Formula & Space group & System & measured & Theory & Result \\
\hline
rutile germanium(IV) oxide & P42/mnm & - & band gap = 4.68 eV (rutile) & DFT-HSE06 & calculated minimum direct band gap 3.820 eV; energy per atom referenced to the Pa-3 structure -249.3 meV/atom \\
GeS2 & I-42d & - & - & DFT-HSE06 & calculated minimum direct band gap 3.881 eV \\
Pb6SSe5 & C2/m & +0.5% biaxial strain in the (100) plane & - & DFT-r2SCAN & calculated minimum direct band gap 0.679 eV \\
Hg2MgZn3S6 & Cm & +6.75% shear strain between [001] and [010] & - & DFT-r2SCAN & calculated minimum direct band gap 1.147 eV \\
LiZnSbO4 & I-4 & - & - & DFT-HSE06 & calculated minimum direct band gap 3.856 eV \\
GaAl2P2Sb & I-4m2 & +3% biaxial strain in the (001) plane & - & DFT-HSE06 & calculated minimum direct band gap 1.652 eV \\
KInCl3 & R3 & +1% biaxial strain in the (0001) plane & - & HSEsol & calculated minimum direct band gap 3.333 eV \\
B5PAs3Sb & R3m & - & - & HISS+SOC & calculated minimum direct band gap 2.576 eV \\
Al3NAs2 & I-4m2 & -0.75% uniaxial strain along [110] & - & M06-SX & calculated minimum direct band gap 1.123 eV \\
Ba2SeH2 & I4/mmm & -1% biaxial strain in the (100) plane & - & HISS & calculated minimum direct band gap 3.267 eV; strain energy 1.352 meV/atom; average in-plane normal stress (+ tensile, − compressive) -0.911 GPa \\
2H-elemental silicon & - & -0.75% biaxial strain in the (0001) plane & unstrained Si (phase not stated): smallest direct gap = 3.4 eV (4.2 K, at Γ point) & CAM-B3LYP & calculated minimum direct band gap 4.671 eV; strain energy 1.988 meV/atom; average in-plane normal stress (+ tensile, − compressive) -1.961 GPa \\
KLi2VO4 & I-42m & at 2.5 GPa & - & DFT-PBEsol & calculated minimum direct band gap 3.831 eV \\